Simulation summary

Formula  Case  measured  Theory  Ionization potential [eV]
(10-10)-oriented wurtzite aluminum arsenide surface  6.9 Å film  AlAs (F-43m): ionisation energy 6 eV  GGA-PBE  5.28